First-principles data

Cd2PCl, ultrathin sheet, two layers, parallel, Cd over a hollow by hybrid DFT (HSE06) -> computed band-gap energy 0.27 eV
ordered Al0.5Ga0.5N in #156, 2 + 2 superlattice by HSE06@PBE -> computed band-gap energy 3.88 eV
ordered K0.5Na0.5Ta0.5Nb0.5O3 in #146, 2 + 2 superlattice by HSE06@PBE -> computed band-gap energy 4.09 eV
GaS, ultrathin sheet by r2SCAN+D3(BJ) -> computed band-gap energy 2.87 eV